Calculated properties

Task: estimate the r2SCAN+rVV10 result for Zn3BeSe4 in P-43m.
Answer: bulk modulus B0 71 GPa